Simulation summary

Compound  Space group  Theory  R(450 nm) [%]  R(550 nm) [%]  R(633 nm) [%]  R(650 nm) [%]
In9Ni2Ba  P6/mmm  r2SCAN meta-GGA  65  69  70  70
ReTc  P-6m2  r2SCAN meta-GGA  61  60  59  59
Ca3Pt4As4  Pmmm  r2SCAN meta-GGA  37  39  44  45
La2RhPd  P21/m  r2SCAN meta-GGA  53  54  53  52
Ti3FeNi2  P4/mmm  r2SCAN meta-GGA  50  48  46  46
Ga2AgPtCa  P4/nmm  r2SCAN meta-GGA  63  70  70  70
In3Cu2PdLa3  P-62m  r2SCAN meta-GGA  52  58  54  54
NH4AgCl3  P-4m2  r2SCAN meta-GGA  3  18  38  41
AlPtAu2  P4mm  r2SCAN meta-GGA  52  63  75  76
Nb3SiS6  P6322  r2SCAN meta-GGA  44  45  44  43
Y5Pd2Sn  I4/mcm  r2SCAN meta-GGA  41  51  54  54
La6MgTe8  Fm-3m  r2SCAN+rVV10  24  16  16  16
Al2Pt3  I4/mmm  r2SCAN meta-GGA  40  50  63  65
Y4C2Se  R-3m  r2SCAN+rVV10  35  31  32  32
Ag5SeO6  C2/m  r2SCAN meta-GGA  17  18  18  17
IrRh5Zr4  C2/m  r2SCAN meta-GGA  49  51  55  55
La3RhPd2  Cmmm  r2SCAN meta-GGA  51  56  51  50
Zn5AuZr4  C2/m  r2SCAN meta-GGA  44  46  52  53
ZnRhMg2  Pm  r2SCAN meta-GGA  46  52  54  54
AuHf4Sb  C2/m  r2SCAN meta-GGA  49  51  51  52
Ti2CuSi4  Cmcm  r2SCAN meta-GGA  51  52  53  54
ReErB4  Pbam  r2SCAN meta-GGA  42  44  45  45
Ag3RhSc4  P4/mmm  r2SCAN meta-GGA  33  34  46  48
Ni9ZrSb2  P4/mmm  r2SCAN meta-GGA  50  51  63  64